DFT results

Experimentally, SrBi2O6 (P-31m) has an optical gap of 2.0 eV (diffuse reflectance). Calculations on strontium bismuth oxide (SrBi2O6) (P-31m, no. 162) with DFT-LDA yield a calculated band gap of 1.3 eV. With GAM, we obtain for Cd4HgSe2Te3 (R3m, no. 160) (pressure: 1 GPa) a calculated band gap of 0.0 eV.